With DFT (r2SCAN), we obtain for Sc5Au2 (Ibam) a density of states at the Fermi level of 0.45 per eV per atom.

With DFT (r2SCAN), we obtain for InSn3 (P21/m) a cell volume per atom of 28.5 Å³/atom.

With DFT (r2SCAN), we obtain for LaRh6Ge3Sb (P-6m2) an average QTAIM atomic volume of La of 20.0 Å³, an average QTAIM atomic volume of Rh of 17.2 Å³, an average QTAIM atomic volume of Ge of 14.3 Å³ and an average QTAIM atomic volume of Sb of 15.1 Å³.

Calculations on Ac$_{2}$SeSF$_{2}$ (P$\bar{3}$m1) with DFT (r2SCAN) yield a calculated lowest direct energy gap with spin–orbit effects of 2.57 eV.

With DFT (r2SCAN), we obtain for CuMn2GeS4 (I-42m) a nearest-neighbour Cu–S distance of 2.32 Å, a nearest-neighbour Ge–S distance of 2.40 Å and a nearest-neighbour Mn–S distance of 2.40 Å.

Calculations on bct ErRh4B4 with DFT (r2SCAN) yield a formation enthalpy of -0.64 eV atom⁻¹.

With r2SCAN+U, we obtain for MnInB$_{2}$O$_{6}$ (P$\bar{1}$) a magnitude of e²qQ/h at the In site of 187 MHz, a highest nuclear quadrupole resonance frequency of indium of 31.1 MHz, an electric field gradient (EFG) V$_{zz}$ at boron nuclei of 2.75 ×10²¹ V/m², an electric field gradient asymmetry η at the boron nucleus of 0.17, a magnitude of e²qQ/h at the B site of 2.70 MHz and a highest nuclear quadrupole resonance frequency of boron of 1.36 MHz.

Calculations on the 99Ru Mössbauer spectrum of Ru$_{2}$SrC$_{2}$ (Fddd) with DFT (r2SCAN) yield a Ru isomer shift relative to Ru metal of -0.15 mm/s, a Ru quadrupole coupling constant of 0.44 mm/s, an electric field gradient (EFG) V$_{zz}$ at ruthenium nuclei of 5.67 ×10²¹ V/m² and an electric field gradient asymmetry η at the ruthenium nucleus of 0.53.

With r2SCAN+U, we obtain for Mn$_{2}$CuBa$_{2}$F$_{14}$ (C2/c) a volume magnetization μ$_{0M}$ of 0.21 T.

With DFT (r2SCAN), we obtain for RuCr$_{3}$N (Pm$\bar{3}$m) a 11 component of the elastic stiffness tensor in Voigt notation of 335 GPa, a 12 component of the elastic stiffness tensor in Voigt notation of 77.9 GPa and a 44 component of the elastic stiffness tensor in Voigt notation of 99.8 GPa.

With DFT (r2SCAN), we obtain for Sc$_{2}$BaS$_{4}$ (Cmcm) a dE_g/dP of -40.0 meV/GPa, a calculated slope of E$_{g}$ versus the natural logarithm of volume of 2.84 eV, a calculated rate of change of the minimum vertical gap with the natural logarithm of volume of 2.54 eV and a bulk modulus −V(∂P/∂V) of 71.2 GPa.

With r2SCAN+rVV10, we obtain for HgBaK$_{2}$Cl$_{6}$ (R3) an electron eff. mass (ab plane) of 1.2 m0 and a c-axis electron effective mass of 1.2 m0.